crystal & system & method & remark & change in adsorption energy relative to the clean surface (positive = weaker binding) [eV] \\
\hline
CH$_3$O(ads) on Rh(211) with an initial acetylacetonate coverage of 1.7 per nm² & 1.78 nm² cell, acac: acetylacetonate & optB88-vdW//rev-vdW-DF2 & the same calculation in rev-vdW-DF2 missed its lab check on clean surfaces; the clean surface's cell may differ in width & -0.02 \\
SiH(CH$_3$)$_3$ on (CH$_3$)$_3$CN-precovered Mo(110) (2.9 (CH$_3$)$_3$CN/nm²) & slab cell with a surface area of 1.75 nm² & optB88-vdW//rev-vdW-DF2 & the same calculation in rev-vdW-DF2 missed its lab check on clean surfaces; an adsorbed state may be short-lived; it may split as it lands; the clean surface's cell may differ in width & -0.05 \\